First-principles data

According to HSE06 (CP2K, on relaxed structures, test path: True), the O jump O → Si⁴⁺ → SiH₂ (SiH₂ in place of O) in Si(110)/SiO₂ interface model D (around no. 16, Si-O-Si bond angles of 129° and 152°) has a net energy change on hopping of -5.30 eV and a diffusion barrier of 1.16 eV.
According to PET-MAD (a learned potential), N hopping along O-Si⁴⁺-O at a Si(110)/SiO2 interface, model A (around 19: Si-O-Si 139° and 147°) at -1.2% strain has a net energy change on hopping of -0.139 eV and a diffusion barrier of 1.90 eV.
According to PET-MAD (a learned potential), the interfacial P hop in Si(001)/SiO₂ (model B, O-Si⁴⁺-O route around site 10, ∠Si-O-Si 137°/121°) has a net energy change on hopping of 0.748 eV and a diffusion barrier of 2.07 eV.
According to PET-MAD (a learned potential), the Si⁰–Si²⁺–O migration pathway for oxygen in model B of the interface between (001) silicon and SiO₂ (entry 35: Si–Si = 2.42 Å, Si–O–Si = 145°) with +2.0% applied strain has a net energy change on hopping of 5.87 eV and a diffusion barrier of 6.24 eV.